First-principles data

Formula & Symmetry & System & Functional & Hole effective mass (harmonic mean over directions) [m0] & ΔE vs. the undeformed cell [meV atom⁻¹] & Average in-plane stress (σ$_{xx}$ + σ$_{yy}$)/2 (tensile > 0) [GPa] \\
\hline
defect chalcopyrite ZnGa2Se4 & I-4 & +2% biaxial strain in the (001) plane, other dimensions held & r2SCAN & 0.362 & 4.918 & 1.771 \\